HfBH [R-3m], species: O2 by rev-vdW-DF2 => −ΔE_rxn for O2 uptake 9.56 eV per molecule, first-step gravimetric O2 capacity 8.4 %
CaN8 [Im-3m], species: O2 by r²SCAN => −ΔE_rxn for O2 uptake 8.99 eV per molecule, first-step gravimetric O2 capacity 10.5 %
Bi2BaLi2 [I4/mmm], species: O2 by r2SCAN+rVV10 => −ΔE_rxn for O2 uptake 8.58 eV per molecule, first-step gravimetric O2 capacity 2.8 %